Calculated properties

ensemble Monte Carlo (on r²SCAN's valleys corrected by HSE06) run on Cu3PSe3S [Cm, #8] finished: electron drift velocity at 20 kV/cm = 0.565 10⁷ cm/s